LDA+U gives a Ti2GeO6(001) slab [P4_2/mnm] (8.8 Å thick layer) an ionization potential of 6.37 eV. GGA-PBEsol gives a (100)-cut slab of MgZn3O4 (~11 Å thick, outermost Zn replaced by Cd) an ionization potential of 3.48 eV. HSE06 predicts that an atomically thin sheet of ZrSnS4 [Pmn2_1] (2-layer) has an ionization potential of 7.26 eV. rVV10 gives an atomically thin sheet of Mo2SSeTe2 [Cm] (4-layer) (remark: doubtful) an ionization potential of 5.13 eV. vdW-DF predicts that the (110) surface of VNbO4 [C2/m] (11.0 Å film) has an ionization potential of 4.53 eV. GGA-PBEsol gives a ZnGaAsS(11-20) slab [R3m] (17.6 Å thick layer) an ionization potential of 5.21 eV. rVV10+SOC predicts that the (001) surface of K2TlCl3 [Immm] (20.0 Å film) has an ionization potential of 5.05 eV. HSE06+D3(BJ) predicts that an atomically thin sheet of BaV2F12 [P1] (1-layer) has an ionization potential of 11.61 eV. MGGAC predicts that a CsNaHgTe2(100) slab [I-4m2] (4.8 Å thick layer) has an ionization potential of 4.46 eV. MGGAC gives an AgTlO2(11-20) slab [R-3m] (6.9 Å thick layer) an ionization potential of 5.33 eV. r²SCAN predicts that an In2Al3P4Sb(010) slab [Cm] (8.2 Å thick layer) has an ionization potential of 5.60 eV. GGA-PBEsol predicts that a Sr2MgBi2(100) slab [Cmc2_1] (7.3 Å thick layer) has an ionization potential of 3.77 eV. HSE06 gives a Hf2N2O(010) slab [P2_1/m] (3.4 Å thick layer) an ionization potential of 5.53 eV. r²SCAN predicts that the (11-20) surface of O3-NaCoO2 [R-3m] (5.8 Å film) (remark: doubtful: the run may have ended in a false, metastable or unconverged electronic or spin state) has an ionization potential of 4.57 eV. HSE06 gives a K4MgCdSn2(11-20) slab [P-6m2] (13.0 Å thick layer) an ionization potential of 3.09 eV. LAK predicts that a Ge2SeTe(010) slab [Cm] (6.1 Å thick layer) has an ionization potential of 5.05 eV. r2SCAN+D3(BJ) gives a sheet of 12H-CdI2 [P-3m1] (1 layer) an ionization potential of 6.64 eV. optPBE-vdW predicts that the (100) surface of MgPb4Se5 [C2/m] (12.2 Å film) has an ionization potential of 4.57 eV. HSE06 gives a SrZnO2(100) slab [Pnma] (11.6 Å thick layer) an ionization potential of 5.92 eV. HSE06 gives an atomically thin sheet of Ga2TeS an ionization potential of 6.03 eV. HSE06+D3 gives an atomically thin sheet of Mg2Al2S2Se3 [P-3m1] (1-layer) an ionization potential of 5.32 eV. HSE06+D3(BJ) predicts that an atomically thin sheet of Hf4Se5Te3 [Pm] (2-layer) (remark: doubtful: this k-mesh is coarse for a metal) has an ionization potential of 5.34 eV. LDA predicts that a Ga2AlAs3(10-10) slab [P31m] (18.0 Å thick layer) has an ionization potential of 5.19 eV. r2SCAN+rVV10 gives an IrAlF6(10-10) slab [R-3] (4.3 Å thick layer) an ionization potential of 7.70 eV. HSE06 gives a RbLiWO4(100) slab [I-4] (11.5 Å thick layer) an ionization potential of 7.63 eV. GGA-PBEsol predicts that the (010) surface of Pb5CdSe6 [C2/m] (19.1 Å film) has an ionization potential of 4.57 eV. HSE06 predicts that a Te dopant on a S site (site 4 of 4) in a sheet of Hf3TiS4Se4 (sublattice concentration 1/12) has an ionization potential of 6.22 eV. BEEF-vdW gives a PbCdSnTe3(010) slab [Imm2] (6.3 Å thick layer) an ionization potential of 4.50 eV. optPBE-vdW predicts that a (010)-cut slab of Ge3O4 (around 12 Å in thickness) has an ionization potential of 6.10 eV. GGA-PBEsol predicts that the (11-20) surface of In2Al2P3As [P3m1] (6.1 Å film) has an ionization potential of 5.55 eV. r2SCAN+D3(BJ) predicts that an Al2SiSe(110) slab [I-42d] (10.1 Å thick layer) has an ionization potential of 5.31 eV. HSE06 gives the (100) surface of Cs2ReFBr5 [I4mm] (11.2 Å film) (remark: not the ground state) an ionization potential of 6.56 eV.